Calculated properties

loss of F⁻ from gaseous CFClI⁻ to give CClI / ωB97M-V//ωB97X-D3(BJ) (remark: not checked against measurements) / reaction energy for dissociation at 0 K 3.27 eV
gas-phase dissociation GaMe2(vinyl)⁺ → GaMe(vinyl) + CH3⁺ / ωB97M-V//ωB97X-D3(BJ) (remark: not checked against measurements) / reaction energy for dissociation at 0 K 4.36 eV
gas-phase dissociation C2F5CH=CH2⁻ (much stretched) → CF3CF2CHCH⁻ + H, parent molecule: 3,3,4,4,4-pentafluoro-1-butene / ωB97M-V//ωB97X-D3(BJ) (remark: not checked against measurements; the ion is at best metastable; a dipole-bound anion wouldn't show in this basis) / reaction energy for dissociation at 0 K 2.79 eV
gas-phase dissociation SiF2(NEtMe)⁻ → SiF(NEtMe)⁻ + F / ωB97M-V//ωB97X-D3(BJ) (remark: not checked against measurements) / reaction energy for dissociation at 0 K 6.58 eV
CF<sub>3</sub>CO⁻ loss from (CF<sub>3</sub>CO)<sub>2</sub>O⁻ to form CF<sub>3</sub>CO<sub>2</sub> in the gas phase, parent molecule: trifluoroacetic anhydride / ωB97M-V//ωB97X-D3(BJ) (remark: not checked against measurements) / reaction energy for dissociation at 0 K 3.55 eV
the gas-phase dissociation SnH2(CF3)⁻ → SnH2⁻ + CF3 / ωB97M-V//ωB97X-D3(BJ) (remark: not checked against measurements) / reaction energy for dissociation at 0 K 3.20 eV
breakup of free NiCl(OH)⁺ into the OH⁺ fragment ion and its neutral partner NiCl / ωB97M-V//ωB97X-D3(BJ) (remark: not checked against measurements; an electronic state is unsure) / reaction energy for dissociation at 0 K 5.70 eV
HfCl<sub>2</sub>⁺ formation from gaseous HfHCl<sub>2</sub>⁺ by neutral loss of H / ωB97M-V//ωB97X-D3(BJ) (remark: not checked against measurements) / reaction energy for dissociation at 0 K 3.01 eV
the gas-phase dissociation TiCl4(OMe2)⁻ → TiCl3(OMe2) + Cl⁻ / ωB97M-V//ωB97X-D3(BJ) (remark: not checked against measurements) / reaction energy for dissociation at 0 K 2.22 eV
loss of O⁻ from gaseous CrO<sub>2</sub>(OH)<sub>2</sub>⁻ to give CrO(OH)<sub>2</sub> / ωB97M-V//ωB97X-D3(BJ) (remark: not checked against measurements; unsure, as CCSD(T) disagrees; the double hybrid and the other functionals disagree) / reaction energy for dissociation at 0 K 5.34 eV
gas-phase dissociation GaMe2I⁻ → GaMeI + CH3⁻ / ωB97M-V//ωB97X-D3(BJ) (remark: not checked against measurements) / reaction energy for dissociation at 0 K 3.73 eV
the gas-phase dissociation ZnHPh⁻ → ZnPh⁻ + H / ωB97M-V//ωB97X-D3(BJ) (remark: not checked against measurements; the ion is at best metastable) / reaction energy for dissociation at 0 K 2.00 eV
dissociation of gaseous IrOI⁺ into IrO and I⁺ / ωB97M-V//ωB97X-D3(BJ) (remark: not checked against measurements; includes a large, rough spin-orbit shift; a ground state's spin is unsure; spin-contaminated) / reaction energy for dissociation at 0 K 3.60 eV
gas-phase dissociation TaMeCl⁺ → TaCl + CH3⁺ / ωB97M-V//ωB97X-D3(BJ) (remark: not checked against measurements; includes a large, rough spin-orbit shift; a ground state's spin is unsure) / reaction energy for dissociation at 0 K 5.64 eV
gas-phase dissociation In(C5Me5)⁻ → In + C5Me5⁻ / ωB97M-V//ωB97X-D3(BJ) (remark: not checked against measurements; the ion is at best metastable) / reaction energy for dissociation at 0 K 1.28 eV
gas-phase dissociation Si(GeH3)(OMe)3⁻ → Si(OMe)3 + GeH3⁻ / ωB97M-V//ωB97X-D3(BJ) (remark: not checked against measurements; the ion is at best metastable) / reaction energy for dissociation at 0 K 1.12 eV